crystal, symmetry, case, method, remark, result
decomposition of adsorbed SiCl2OCH(CH3)2 to adsorbed CH3CH(CH3)O and adsorbed SiCl2 on Si/Ti-terminated Ti5Si3(0001), -, -, rev-vdW-DF2, not checked against measurements; the program warned about an electronic state, reaction energy (each species adsorbed separately) -1.20 eV
Ir, Fm-3m, "(13 11 -1) surface, unreconstructed, vicinal to (110)", LDA on rescaled PBEsol geometries, not checked against measurements, surface energy 3.54 J/m2
wet-chemical oxidation of silicon by an aqueous HCl/H2O2 mixture as modeled at the Si-Si bond of the SiH(OH)2-SiH3 cluster, -, "3 further explicit waters, etchant at 1 mol/L, its parts already together, multistep oxidation", DLPNO-CCSD(T)/CBS//B3LYP-D4 plus ωB97M-V/SMD solvation, this method missed its lab check, "Gibbs energy barrier at 25 °C (largest rise from the reactants or any minimum reached first) 81.5 kJ/mol; log10 of the Eyring rate per bond in s⁻¹ (25 °C, 1 mol/L of preassociated etchant) -1.5"
amorphous In-Ga-Zn oxide (In:Ga:Zn = 10:1:1), -, "O atom (bonded to 2 In, 1 Ga and 1 Zn; 3.57 Å from the defect) at an O vacancy holding two H (charge +2; as one H on metal and a hydroxyl; the missing O was bonded to 2 In and 1 Ga; nearest metals Ga at 1.8 Å, In at 2.0 Å, In at 2.3 Å, In at 3.2 Å and In at 3.5 Å)", LAK on r²SCAN geometries, such values missed their lab check; a learned potential made the glass, quadrupole coupling C_Q of ¹⁷O 3.11 MHz
the first intermediate in the aqueous cleavage of the Si-Si bond of SiF3-SiH2CH3 (a cluster model of carbon-doped silicon) by HF2⁻, -, "3 further explicit waters, etchant at 1 mol/L, associative path; at this point: adduct", ωB97M-V/SMD//B3LYP-D4, -, Si-Si Wiberg bond order (bond to the leaving group) 0.89; intrinsic atomic orbital charge on the central Si 1.67 e; intrinsic atomic orbital charge on the leaving Si 0.51 e
WO(OH)2F2 + H2O → WO(OH)3F + HF (gas-phase protonolysis), -, -, transition-state theory with Eckart tunneling on PBE0-D3(BJ)//ωB97X-D3(BJ), the same calculation in ωB97M-V missed its lab check on rates, "log10 of the rate constant in cm³ molecule⁻¹ s⁻¹ (100 °C, high-pressure limit) -14.8; log10 of the rate constant in cm³ molecule⁻¹ s⁻¹ (200 °C, high-pressure limit) -14.7; log10 of the rate constant in cm³ molecule⁻¹ s⁻¹ (300 °C, high-pressure limit) -14.6; log10 of the rate constant in cm³ molecule⁻¹ s⁻¹ (400 °C, high-pressure limit) -14.5"
"Hf0.5Zr0.5O2:(Al,Mo) in the polar Pca2₁ phase, on 12.5% and 6.25% of cation sites respectively", -, "stress-free, one quasi-random Hf13Zr13Al4Mo2O64 cell", DFT-LDA, -, mean static permittivity (at fixed strain) 27.0; static permittivity along the long axis a (at fixed strain) 20.5; static permittivity along b (at fixed strain) 30.0; static permittivity along the polar axis c (at fixed strain) 30.5
adsorbed Ga monomer on Si(100)-(2×1) with one Cl at each end of every surface dimer, -, -, r²SCAN+rVV10, may depend on the cell and k-mesh, distance to the nearest Cl atom (at the easiest hop's saddle) 2.58 Å; height above the clean surface's outermost atom (at the easiest hop's saddle) 1.55 Å; Bader charge (at the easiest hop's saddle) 0.75 e; magnitude of its Hirshfeld spin moment (at the easiest hop's saddle) 0.00 μB
wurtzite GaN, P63mc, "interstitial W, charge +2, spin 1, about Cs symmetry, nucleus: Ga with 3 N at 1.87 to 2.09 Å, 1 W at 2.38 Å and 5 Ga at 2.45 to 2.72 Å, part of the defect, 2.38 Å from the atom with the most spin", r²SCAN on HSE06 geometries, the isotropic part lacks core polarization; in a test radical the isotropic part was over 25% off the all-electron value, isotropic ⁶⁹Ga hyperfine coupling a -227 MHz; axial ⁶⁹Ga hyperfine coupling b (A∥ = a + 2b) -5.34 MHz
amorphous Ga-Zn-O with Ga:Zn = 2:1, -, "Zn atom (bonded to 4 O; 2.88 Å from the defect) at interstitial H (charge -1; as a hydroxyl; nearest metals Zn at 2.3 Å, Ga at 2.4 Å, Zn at 2.9 Å, Ga at 2.9 Å and Ga at 3.1 Å)", DFT (r2SCAN), "not checked against measurements; a learned potential made the glass; metals trap two of the electrons; includes a lasting rearrangement of the glass; without the cell's charged background, about 0.2 eV higher per unit of positive charge; with the core hole its sign may differ", initial-state Zn 1s binding-energy shift (relative to its element's mean in the defect-free film) 0.26 eV; initial-state Zn 1s binding-energy shift (relative to the same atom without the defect) -0.32 eV
amorphous Ga-Zn oxide (Ga:Zn = 5:1), -, "O atom (bonded to 2 Ga and 1 Zn; 3.76 Å from the defect) at an O vacancy holding two H (charge +2; as one H on metal and a hydroxyl; the missing O was bonded to 3 Ga; nearest metals Ga at 1.8 Å, Ga at 2.0 Å, Ga at 2.2 Å, Ga at 3.1 Å and Zn at 3.6 Å)", DFT (r2SCAN), "such values missed their lab check; a learned potential made the glass; the sign means little, as η is near 1", quadrupole coupling C_Q of ¹⁷O -5.34 MHz; field-gradient asymmetry η 0.99
gaseous TiCl4(NCMe), -, name: (acetonitrile)tetrachlorotitanium, ωB97M-V//ωB97X-D3(BJ), "not checked against measurements; unsure, as CCSD(T) disagrees; the ion may have a lower form", adiabatic electron affinity (the anion is in loosely held pieces) 3.17 eV
a Ga vacancy near the interface of Al2O3 on Ga-terminated GaAs(001), -, "0.8 Å into the GaAs from interface 1, the upper cation-terminated (001) face of GaAs against Al2O3, at a site bonded to 2 As + 2 O", DFT (r2SCAN), one site in one model; includes a wider rearrangement of the stack; not converged with the cell's size; the same calculation in HSE06 missed its lab check, effective correlation energy U (charge 0) -0.72 eV
reaction Ru(CH2CHCH2)2(cod)* → Ru(CH2CHCH2)(CH2CHCH)(cod)* + H* on Ru(0001) precovered with 7.5 CO per nm², -, "1.59 nm² cell, cod: 1,5-cyclooctadiene", rev-vdW-DF2, -, C-H distance in the transition state (breaking bond) 1.67 Å; magnitude of the transition state's imaginary frequency (rigid slab) 777 cm-1; net Bader charge on the adsorbate in the transition state 0.20 e; zero-point correction to the forward barrier -0.18 eV
"bare CoSi2(111), ending in a Si-Co-Si trilayer", -, "surface Si atom (bonded to 3 Co and 2 Si, and to I and Ti of the adsorbate; level with the adsorbate-free surface's top heavy atom; one of 2 alike) beside intact adsorbed TiI4, coverage 0.91 per nm²", PBEsol ΔSCF on r²SCAN+rVV10 geometries, "its lab check passed, but had no case like this; partly dissociated, with a bond stretched by over 18%; at best metastable, as a reacted form is lower", "core-level Si 2p3/2 binding energy (from the Fermi level, calibrated to one measured line) 99.33 eV; core-level Si 2p3/2 binding-energy shift (relative to the substrate's own line) -0.25 eV"
gaseous MnCp(CO)2(OH2), -, name: aquadicarbonyl(cyclopentadienyl)manganese, PBE0-D3(BJ)//ωB97X-D3(BJ), not checked against measurements; the double hybrid and the other functionals disagree, adiabatic ionization energy 6.26 eV; adiabatic electron affinity (the anion is in loosely held pieces) 1.33 eV